{"compound": "Al2 O6 Sr1 Te1", "space_group": "#15", "system": "T/K = 300", "method": "r²SCAN", "κ_lat (a axis) [W/(m K)]": 5.5, "κL along b [W/(m K)]": 4.7, "lattice part of the thermal conductivity along c [W/(m K)]": 6.0}